Compound & Case & Theory & Remark & Result \\
\hline
amorphous form of InGaZnO₄ & O atom (bonded to 1 In, 2 Ga and 1 Zn at 1.94 to 2.24 Å), quenched, defect-free, sample ID 1 & LAK on r2SCAN geometries & such values missed their lab check; a learned potential made the glass & ¹⁷O quadrupolar coupling constant C_Q 2.27 MHz \\
amorphous ternary oxide containing indium and zinc in a mole ratio of 5 to 1 & O atom (bonded to 4 In; 2.84 Å from the defect) at interstitial H (charge +1; as a hydroxyl; nearest metals Zn at 2.6 Å, In at 2.7 Å, Zn at 2.8 Å, In at 2.9 Å and In at 3.2 Å) & DFT (r2SCAN) & such values missed their lab check; a learned potential made the glass & ¹⁷O quadrupolar coupling constant C_Q -2.22 MHz; asymmetry parameter of the nuclear quadrupole interaction 0.51 \\